DFT (PBE) run on U3P2Te2 [I213] finished: maximum on-site magnetic moment = 2.24 μB, saturation magnetization = 0.55 T, absolute spin polarisation at the Fermi level = 96 %, energy by which FM order is favored over the best competing order = 50 meV per magnetic atom